- Ho3InN (Pm-3m): DFT (PBEsol) full-QHA αV/3 at 300 K (PBEsol) 9.0 ppm/°C, fraction of the positive thermal expansion canceled by negative-Grüneisen modes at 300 K (PBEsol) 0.0 %
- NaSnAs (P63mc): PBEsol, fully quasi-harmonic full-QHA αV/3 at 300 K (PBEsol) 21.3 ppm/°C
- Ca3Ag3TlP2 (P-62m, No. 189): PBEsol, fully quasi-harmonic full-QHA αV/3 at 300 K (PBEsol) 20.9 ppm/°C
- LaTc2P2 (I4/mmm, No. 139): PBEsol, fully quasi-harmonic full-QHA αV/3 at 300 K (PBEsol) 9.3 ppm/°C
- NaCl-type HoAs: DFT (PBEsol) full-QHA αV/3 at 300 K (PBEsol) 10.2 ppm/°C, fraction of the positive thermal expansion canceled by negative-Grüneisen modes at 300 K (PBEsol) 0.0 %
- rock-salt ScS (Fm-3m): DFT (PBEsol) full-QHA αV/3 at 300 K (PBEsol) 13.3 ppm/°C, fraction of the positive thermal expansion canceled by negative-Grüneisen modes at 300 K (PBEsol) 0.0 %
- TaSbAs (C2/m, No. 12): PBEsol, fully quasi-harmonic full-QHA αV/3 at 300 K (PBEsol) 7.8 ppm/°C
- CaAlAcO4 (I4mm): PBEsol, fully quasi-harmonic full-QHA αV/3 at 300 K (PBEsol) 11.3 ppm/°C
- CsCl-type TaW: PBEsol, fully quasi-harmonic full-QHA αV/3 at 300 K (PBEsol) 5.5 ppm/°C
- MoBeB (I41md): PBEsol, fully quasi-harmonic full-QHA αV/3 at 300 K (PBEsol) 6.7 ppm/°C
- YSi (Pnma, No. 62): DFT (PBEsol) full-QHA αV/3 at 300 K (PBEsol) 8.4 ppm/°C, fraction of the positive thermal expansion canceled by negative-Grüneisen modes at 300 K (PBEsol) 2 %
- Re3C (P63/mmc, No. 194): DFT (PBEsol) full-QHA αV/3 at 300 K (PBEsol) 5.4 ppm/°C, fraction of the positive expansion contribution compensated by NTE modes (mode Grüneisen parameter γi < 0) at 300 K, calculated with PBEsol 0.0 %
- fergusonite TbNbO4: DFT (PBEsol) full-QHA αV/3 at 300 K (PBEsol) 9.5 ppm/°C, fraction of the positive expansion contribution compensated by NTE modes (mode Grüneisen parameter γi < 0) at 300 K, calculated with PBEsol 0.0 %
- SrPt2Cd4 (P42/mnm): DFT (PBEsol) full-QHA αV/3 at 300 K (PBEsol) 14.9 ppm/°C, fraction of the positive thermal expansion canceled by negative-Grüneisen modes at 300 K (PBEsol) 4 %, mismatch in average coefficient of linear thermal expansion (CLTE) at 300 K against a reference of 21 × 10⁻⁶/K (PBEsol) 7.5 ppm/°C
- Zr5Si3B (P63/mcm, No. 193): DFT (PBEsol) full-QHA αV/3 at 300 K (PBEsol) 6.9 ppm/°C, fraction of the positive thermal expansion canceled by negative-Grüneisen modes at 300 K (PBEsol) 1 %
- Ti3Mo2Si3N (P63/mcm, No. 193): DFT (PBEsol) full-QHA αV/3 at 300 K (PBEsol) 6.9 ppm/°C, fraction of the positive thermal expansion canceled by negative-Grüneisen modes at 300 K (PBEsol) 0.0 %